crystal, symmetry, system, theory, remark, ionization energy [eV]
Br7Nb3S, P3m1, "sheet, 1 layer thick", HSE12s, doubtful, 6.60